According to r2SCAN, MgBe6C2N2 (R-3m) has an energy of formation of -0.70 eV per atom.

According to HSEsol, LiBaInP2 (I-4m2) has a volume of 22.5 Å³ per atom.

According to r2SCAN+U, ScVF6 (Fm-3m) has a net moment of 0.00 μB per atom.

At the r2SCAN+rVV10 level, Zn3O2S (Cmc21) shows a calculated band gap of 1.83 eV.